Simulation summary

crystal & symmetry & functional & result \\
\hline
AgIn5O8 & F-43m & r2SCAN & ⟨ω$_{ph}$⟩ 301 cm-1; Debye temperature from the first moment of the phonon density of states 577 K; width of the largest phonon bandgap 30 cm-1; phonon zero-point energy E$_{ZP}$ 55.9 meV per atom; heat capacity per unit mass at constant volume and 298 K 0.352 kJ/(kg K) \\
iron tantalum telluride (Fe$_{2}$TaTe$_{3}$) & P2$_{1}$/m & r2SCAN+rVV10 & mean vibrational wavenumber of the Fe sublattice 194 cm-1; mean vibrational wavenumber of the Ta sublattice 114 cm-1; mean vibrational wavenumber of the Te sublattice 119 cm-1 \\